compound  symmetry  case  functional  remark  ¹⁷⁷Hf isotropic hyperfine parameter a_iso [MHz]  dipolar ¹⁷⁷Hf hyperfine coupling constant T (A∥ = a_iso + 2T) [MHz]
m-hafnia  -  strontium substitutional on hafnium adjacent to a zirconium substitutional on hafnium, charge -1, spin 1/2, about C1 symmetry, nucleus: Hf with 7 O at 2.02 to 2.42 Å, 2.03 Å from the atom with the most spin  DD-PBE0 on HSE06 geometries  the isotropic part lacks core polarization  -23.5  -0.88
HfZrO4  Pc  Sc on Hf's site next to Y on Zr's site, polar orthorhombic phase, Hf and Zr in alternate (001) planes, charge -1, spin 1/2, about C1 symmetry, nucleus: Hf with 7 O at 2.03 to 2.26 Å, 4.55 Å from the atom with the most spin  PBEsol on HSE06 geometries  this charge is never the stable one; the isotropic part lacks core polarization  2.64  1.84